Simulation summary

## α-cristobalite SiO2(101) surface with 4.9 NH2/nm², band of the N-H stretch of NH2 bonded to Hf and Si (the lower in wavenumber of 2 such; one mode per cell) at the reacting site after the step N-H* + HfCl4 → N-HfCl3* + HCl, slab model with a cell area of 1.6 nm²
rev-vdW-DF2 results
remark: one of several forms of this termination; the product may have lower forms
mean length of the bonds involved in the stretch: 1.033 Å

## β-Si3N4(0001) (NH2: 6.0 nm⁻², NH: 6.0 nm⁻²), band of the N-H stretch of NH bonded to Mo and N (mixed with the antisymmetric N-H stretch of hydrogen-bonded NH2 bonded to N; one mode per cell) at the reacting site after the step N-MoF5* + N2H4 → N-MoF4(NHNH2)* + HF (earlier: MoF6 binds at N-H and loses F as HF; one surface proton had also moved), slab model with a cell area of 1.5 nm²
rev-vdW-DF2 results
remark: the product may have lower forms
mean length of the bonds involved in the stretch: 1.024 Å

## clean AlN(10-10), band of the N-N stretch of NH bonded to Al and N (mixed with the skeletal bend at Al bonded to four N; one mode per cell) at the reacting site after the step N2H4(g) → N2H3* + H* (at two bonded surface atoms (bare Al and bare N)), slab model with a cell area of 1.2 nm²
rev-vdW-DF2 results
remark: the product may have lower forms
mean length of the bonds involved in the stretch: 1.478 Å

## clean GaN(10-10), band of the N-H stretch of NH bonded to three Ga (one mode per cell) at the reacting site after the step H2O(g) → OH* + H* (at two bonded surface atoms (bare Ga and bare N)), 1.3 nm² cell
DFT-PBEsol results
remark: the product may have lower forms
mean length of the bonds involved in the stretch: 1.031 Å

## hydroxylated α-Al2O3(0001) slab bearing 15.3 bridging OH per square nanometer of surface, band of the antisymmetric Mo-F stretch of F bonded to Mo (4 modes per cell) at the reacting site before the step O-MoF5* + H2O → O-MoF4(OH)* + HF (earlier: MoF6 binds at O-H and loses F as HF), slab model with a cell area of 1.4 nm²
DFT-PBEsol results
mean length of the bonds involved in the stretch: 1.886 Å

## NH2/H-terminated Si(100)-(2×1) (one of each per dimer, all NH2 on the same side of the dimer row), band of the symmetric N-H stretch of NH2 bonded to Si (4 modes per cell) at the reacting site before the step N-H* + HfCl4 → N-HfCl3* + HCl, slab model with a cell area of 1.2 nm²
rev-vdW-DF2 results
mean length of the bonds involved in the stretch: 1.024 Å

## amorphous HfO2 slab bearing 6.7 F atoms per nm² of surface, band of the antisymmetric Hf-F stretch of F bonded to two Hf (mixed with the skeletal bend at Hf bonded to five F and O; one mode per cell), slab model with a cell area of 1.2 nm²
rev-vdW-DF2 results
remark: one small patch, and a learned potential made the glass
mean length of the bonds involved in the stretch: 2.126 Å

## (111) face of germanium with one hydrogen atom chemisorbed on each outermost atom, band of the antisymmetric Hf-Cl stretch of Cl bonded to Hf (2 modes per cell) at the reacting site after the step Ge-H* + HfCl4 → Ge-HfCl3* + HCl, slab model with a cell area of 1.2 nm²
r2SCAN+rVV10 results
remark: the product may have lower forms
mean length of the bonds involved in the stretch: 2.299 Å
Cartesian force constant of the bonded pair projected onto the bond axis: 16.3 eV/Å²

## clean Ru(0001), band of the antisymmetric C-H stretch of CH3 bonded to N (the higher in wavenumber of 2 such; 7 modes per cell) at the reacting site after the step Hf(NMe2)4 → Hf(NMe2)3* + NMe2*, slab model with a cell area of 1.0 nm²
rev-vdW-DF2 results
remark: the product may have lower forms
mean length of the bonds involved in the stretch: 1.106 Å